Simulation summary

ordered Ge2.5Si0.5N4 in Pm, No. 6, neutral V_Ge defect (site 3 of 5), 28-atom supercell | r²SCAN | net spin moment of the cell: 4 μB | largest spin moment on one atom: 0.689 μB
Hf2ZrSeS5, free-standing 2D crystal | GGA-PBEsol | mean distance to the nearest neighbour: 2.544 Å | height between the outermost atoms: 3.063 Å | lattice constant a: 6.280 Å | lattice constant b: 10.88 Å | mean distance from Se to its 3 nearest neighbours: 2.670 Å | mean distance from S to its 3 nearest neighbours: 2.535 Å
MgSn3O4 in Cm, No. 8, free-standing 2D crystal, layer count 1 | r²SCAN+D3(BJ)-ATM (remark: doubtful: it includes the strain energy of another functional's geometry) | energy of formation: -1.5 eV/atom
ScInGa2O6 in R3, No. 146, neutral V_Sc defect, 40-atom supercell, referenced to the pure elements | LDA (remark: doubtful: it includes the strain energy of another functional's geometry) | defect formation energy: 13.8 eV